PET-MAD, Reuss's bound at 300 K, on a structure that the potential relaxed and DFT didn't gives perovskite potassium magnesium trifluoride (Pm-3m) a bulk modulus of 74 GPa. Measurements on KMgF3 (Pm-3m) find a bulk modulus of 75.1 GPa (adiabatic).